Computed values

When MgFeO(BO3) (space group Pnma) is calculated with harmonic phonons in HSE06 (as a correction to r²SCAN's, with PBEsol+U's Born charges), the one-dimensional root-mean-square displacement of magnesium at 298 K (HSE06) is 0.074 Å and the Mg phonon band center from HSE06 is 318 cm^-1.